Simulation summary

With SevenNet-0 (machine-learned potential), we obtain for Al8Mo3 in No. 12 (remark: doubtful: it relaxed to a cell whose proportions differ from the given one's by over 8%) a volume of 15.2 Å3/atom.
Calculations on CoSe4V2 in No. 12 (-1% [100] uniaxial strain) with r²SCAN yield a volume of 16.7 Å3/atom.